Simulation summary

## bare C54-TiSi2(001), inhibitor layer of pyridine (bound by pyridine → C5H4N* + H*), 1.57 nm² cell, 0.6 molecules per nm²
r2SCAN+rVV10 results
remark: the slab has a lower form
work function: 3.49 eV

## gaseous CrOF3, name: trifluorooxochromium
binary-encounter-Bethe (BEB) theory on Hartree-Fock orbitals with an ωB97M-V threshold results
remark: not checked against measurements; its ionization threshold is unsure; Hartree-Fock's electronic state may differ from DFT's
k$_{iz}$ (Maxwellian, T$_{e}$ = 2 eV): 1e-17 m³/s
k$_{iz}$ (Maxwellian, T$_{e}$ = 3 eV): 1.8e-16 m³/s
k$_{iz}$ (Maxwellian, T$_{e}$ = 5 eV): 2.3e-15 m³/s
k$_{iz}$ (Maxwellian, T$_{e}$ = 10 eV): 2.2e-14 m³/s

## orthorhombic nickel monosilicide (Pnma, orthorhombic), MnP prototype, b < a < c setting, [110] tensile loading, other stresses relaxed to zero
r2SCAN results
minimum acoustic wave modulus ρv_min² (12.5% strain in tension): -1.0 GPa

## Ta substituting for Si at the Σ11 (113)[1-10] symmetric tilt grain boundary in fluorite CoSi2, one solute atom per 0.94 nm²
RPBE results
remark: not checked against measurements; the fracture surfaces are metastable
Rice-Wang ΔW$_{sep}$ per solute, most favorable free-surface site on either side of the fracture (< 0 embrittling): 0.09 eV

## adlayer of RuCp on Ru/Si-terminated CsCl-type RuSi(110), A = 0.97 nm²
rev-vdW-DF2 results
remark: lies above a mixture of thinner and denser layers in rev-vdW-DF2
work function for an areal density of 2.1 adsorbates per nm²: 3.88 eV
Bader net charge per adsorbed species (mean) at 2.1/nm²: -0.16 e

## second intermediate in the aqueous cleavage of the Si-N bond of Si(NH2)3-NHSi(NH2)3 (a cluster model of silicon nitride) by F⁻, 3 further explicit waters, etchant at 1 mol/L, associative path; at this point: adduct
B3LYP-D4/C-PCM results
Si–N_LG distance (LG: leaving group): 2.038 Å
internuclear separation R(Si–F) of the new bond: 1.736 Å
∠(new bond, bond to LG): 179 deg

## rutile-phase TiO$_{2}$ containing 2 Al in place of Ti and 1 vacant O site per 8 formula units, lowest-energy arrangement identified, coherent (110) epitaxial film on RuO$_{2}$, Cm, a ≤ b in the ideal rutile setting, single-domain constant-strain response at 0 K
LDA results
remark: the same calculation in r2SCAN+rVV10 missed its lab check; the cell is polar, so this may be a frozen ferroelectric's response; undoped rutile TiO2 comes out much too soft
relative permittivity normal to the film between −1 and +1 MV/cm: 33.3
out-of-plane ΔP at 1 MV/cm (stiffer polarity): 2.72 μC/cm2
volumetric energy storage density (ESD) at 1 MV/cm across the film thickness in the stiffer bias polarity: 1.34 J/cm³

## Pt adatom on free-standing single-layer hexagonal BN with a four-atom vacancy (one N plus its three nearest neighbours) whose 6 rim atoms are singly H-terminated, as adsorbed
r2SCAN+rVV10 results
net Bader charge of Pt: -0.14 e
Hirshfeld moment on Pt: 0.00 Bohr magnetons
total spin moment M$_{tot}$: 0 Bohr magnetons
r$_{min}$(Pt–N): 1.98 Å

## CCHCHCO adsorbed on Ni(111)
RPBE//rev-vdW-DF2 results
remark: the same calculation in rev-vdW-DF2 missed its lab check
formation energy referenced to gas-phase CH$_{4}$, H$_{2}$O and H$_{2}$: 6.64 eV

## In-Ga-Zn oxide (amorphous, 5:1:3 metal atomic ratio), O atom (neighbours Zn at 1.98 Å (which has 4 O), In at 2.08 Å (5 O), In at 2.12 Å (5 O)), defect-free quenched configuration #4, spectral broadening 1 eV, measured ZnO peak used as the energy calibration standard
r2SCAN with a full core hole results
remark: such values missed their lab check; a learned potential made the glass
O K-edge absorption onset at a cross section of 0.25 Mb: 530.94 eV
intensity-weighted mean energy of the O K-edge absorption (528–548 eV): 538.12 eV
O K-edge XANES peak energy (peak 1 of 4): 532.9 eV
position of the 2nd of 4 oxygen K-edge absorption peaks: 534.6 eV
O K-edge absorption peak energy (3rd of 4 peaks): 538.6 eV
position of the 4th of 4 absorption peaks at the O K edge: 544.4 eV

## rearranged form of amorphous Al2O3 with F, after replacing 5.4 O per nm² by 2 F each, reaction O(surface) + 2 HF(g) → 2 F(surface) + H2O(g), 1.11 nm² cell
HSE06//r2SCAN+rVV10 results
remark: not checked against measurements; a rebuilt layer, which a real surface needn't reach; one patch of a glass that a learned potential made
ΔE$_{r}$ averaged over coverage from 0 to this value: -1.29 eV
mean reaction energy between 3.6 nm⁻² and this coverage: -1.09 eV

## In-Ga-Zn oxide (amorphous, 2:1:2 metal atomic ratio), Ga atom (bonded to 4 O; to 5 O without the defect; 2.54 Å from the defect) at an O vacancy holding one H (charge -1; as H on metal; the missing O was bonded to 2 In, 1 Ga and 1 Zn; nearest metals Zn at 1.9 Å, In at 2.0 Å, In at 2.5 Å, Ga at 2.6 Å and Zn at 3.2 Å)
HSE06 on r2SCAN geometries results
remark: such values missed their lab check; a learned potential made the glass; metals trap two of the electrons, and in HSE06 such forms are almost never as stable as charge +1
⁷¹Ga QCC (C_Q): -23.5 MHz

## gaseous HN3, name: hydrazoic acid
r2SCAN-D4//ωB97X-D3(BJ) results
remark: not checked against measurements; the ion is at best metastable
negative-ion vertical detachment energy: 1.24 eV

## amorphous InGaZnO4 of low density (4.75 g/cm³), In atom (neighbours O at 2.05, 2.10, 2.26 and 2.40 Å; H at 1.76 Å; nearest metal Zn at 3.13 Å; 1.76 Å from the defect) at interstitial H (charge -1; as H on metal; nearest metals In at 1.8 Å, Ga at 2.7 Å, Zn at 2.8 Å, Ga at 3.1 Å and In at 3.3 Å)
HSE06 ΔSCF on r2SCAN geometries results
remark: not checked against measurements; a learned potential made the glass; usually not the lowest form at this charge; without the cell's charged background, about 0.2 eV higher per unit of positive charge
In 3d core-level binding energy shift relative to the In average in the defect-free film: 0.14 eV

## cubic tantalum carbide (Fm$\bar{3}$m, cubic), randomly distributed substitutional W on Ta sites, 24% of Ta sites, equivalent to 12.0 per 100 total lattice sites, no thermal vibrations, isotropic average
PBEsol + Kubo-Greenwood results
remark: not checked against measurements; over 15% unsure, as the sampled cells differ
residual (zero-temperature) resistivity: 35.7 uOhm cm
residual resistivity per unit defect concentration: 3.0 μΩ cm per % of sites

## In-Ga-O in the amorphous phase (In:Ga at. ratio 1:5), Ga atom (bonded to 5 O at 1.86 to 2.09 Å), pristine, quenched model 1
r2SCAN results
remark: such values missed their lab check; a learned potential made the glass
⁷¹Ga QCC (C_Q): 19.4 MHz
η$_{Q}$: 0.21